Computed values

* triclinic BaB₂ZrS₃O₃ [P1]: HISS calculated Eg 3.90 eV
* rhombohedral KN₃ (potassium azide) [R-3m]: PET-MAD-S 1.6 (machine-learned potential) arithmetic mean of the Voigt and Reuss shear moduli 6.44 GPa, Young's modulus E in the Hill approximation 17.27 GPa, C11 24.98 GPa, C12 7.74 GPa, C13 15.17 GPa, C33 51.97 GPa
* tetragonal VHfCN [I4₁md]: HSE06 (remark: doubtful: it includes the strain energy of another functional's geometry) formation enthalpy -0.99 eV per atom
* tetragonal BSi₂As [I-42d]: LDA arithmetic mean of the Voigt and Reuss shear moduli 86.31 GPa, Young's modulus E in the Hill approximation 207.5 GPa, C11 205.2 GPa, C12 71.07 GPa, C13 73.65 GPa, C33 198.7 GPa
* L12 PtPd₃, ε_biax = -3% in the (001) plane: LDA frequency of the lowest Γ-point optical mode (negative values denote imaginary frequencies) 135.6 1/cm
* cubic ScAgCd₂ [Fm-3m]: HSE06 formation enthalpy -0.21 eV per atom
* TiAlO3 [R-3], -0.5% biaxial strain in the (0001) plane: GGA-PBEsol frequency of the lowest Γ-point optical mode (negative values denote imaginary frequencies) 56.17 1/cm
* monoclinic YLu₃C₂F₄ [Cm]: r²SCAN+D3(BJ) mean high-frequency relative permittivity 5.790, mean long-wavelength refractive index 2.406
* cubic Mo₆RhAg [Pm-3]: GGA-PBEsol VRH Poisson's ratio 0.391, speed of sound (longitudinal, polycrystalline) 5.669 km s⁻¹, transverse wave speed cT in a polycrystalline solid 2.401 km s⁻¹, θD from elastic constants 326.2 K
* cubic PdGe (palladium monogermanide) [P2₁3], at 15 gigapascals: LDA near-Fermi-level density of states (DOS, window half-width ≈ 0.2 eV) 0.301 states/eV per atom
* rhombohedral H₆S₂IBr [R3m]: r²SCAN-L hole effective mass (harmonic mean over directions) 1.040 mₑ
* orthorhombic Y₃SbSe₂ [Immm]: LDA near-Fermi-level density of states (DOS, window half-width ≈ 0.2 eV) 0.410 states/eV per atom
* Cr3Si-type Nb₃Sb: MS1 near-Fermi-level density of states (DOS, window half-width ≈ 0.4 eV) 0.695 states/eV per atom
* Nb2IrPt5 [I4/mmm], -3% uniaxial strain along [100]: HSE12s calculated Eg 0.00 eV
* orthorhombic Re₅Ga [Cmmm], ε_biax = +3% in the (100) plane: HSE06 (remark: without LO-TO splitting) highest phonon wavenumber at q = 0 (without LO–TO splitting) 210 1/cm
* rhombohedral CaZn₂Si [R-3m]: HSE12s cell volume per atom 20.9 Å3/atom
* tetragonal Sc₄Zr₂Cr₂ON [I4/mmm]: r²SCAN (remark: doubtful) formation enthalpy -0.99 eV per atom
* tetragonal LaAu₂Ag₂ [I4/mmm]: GGA-PBEsol frequency of the lowest Γ-point optical mode (negative values denote imaginary frequencies) 67.42 1/cm
* TaNSe [R-3m], on the lattice of TaNS: r²SCAN+D3(BJ) calculated lowest direct band-gap energy E_dir 0.334 eV
* rhombohedral HfNbC₂ [R-3m], ε_biax = +1% in the (11-20) plane: PET-OMat-S (machine-learned potential) elastic strain energy 3.835 meV per atom, mean in-plane normal stress in the tension-positive convention 5.127 GPa
* tetragonal ordered Cd₀.₅Hg₀.₅S [I-42d], +1.5% biaxial strain parallel to (100), zero out-of-plane strain: HSE06 ⟨dNN⟩ 2.578 Å, minimum first-shell distance around S 2.574 Å, maximum distance from S to its first-shell neighbors 2.590 Å
* Li2ZrI6 [R-3]: rVV10 frequency of the lowest Γ-point optical mode (negative values denote imaginary frequencies) 49.89 1/cm
* monoclinic ZrTaMoSi₆ [P2]: GGA-PBEsol bulk modulus 182 GPa
* Al5C3N [P63mc], -3% biaxial strain in the (10-10) plane: HSE06 calculated lowest direct band-gap energy E_dir 2.150 eV
* tetragonal Co₂AlRu₃Cu₂ [I4mm]: GGA-PBEsol cell volume per atom 12.2 Å3/atom
* tetragonal MgRh₂NiC [P4/mmm]: RPA@r²SCAN formation enthalpy -0.23 eV per atom
* orthorhombic Ge₇C [Amm2]: GGA-PBEsol frequency of the lowest Γ-point optical mode (negative values denote imaginary frequencies) 50.26 1/cm
* tetragonal TaZnAl₂ [I4/mmm]: AM05+SOC near-Fermi-level density of states (DOS, window half-width ≈ 0.2 eV) 0.393 states/eV per atom, avg. Fermi velocity vF 4.728 10⁵ m/s
* tetragonal SrFeCoSi₂ [I-4m2], +2.25% biaxial strain parallel to (001), zero out-of-plane strain: GGA-PBEsol frequency of the lowest Γ-point optical mode (negative values denote imaginary frequencies) 145.7 1/cm
* monoclinic ordered Cd₀.₄Zn₀.₆O [Cm], under uniaxial strain of +2.4% in the [100] direction, other dimensions fixed: PET-MAD-S 1.6 (machine-learned potential) (remark: without LO-TO splitting) highest phonon wavenumber at q = 0 (without LO–TO splitting) 528 1/cm
* cubic Sc₃YO [Pm-3m], at 0.5 gigapascals: r²SCAN calculated Eg 0.00 eV
* zinc-blende ZnO, ε_biax = +1.6% in the (110) plane: r²SCAN0 calculated Eg 3.29 eV; vs lab value: unstrained ZnO (zinc blende, F-43m): band gap = 3.27 eV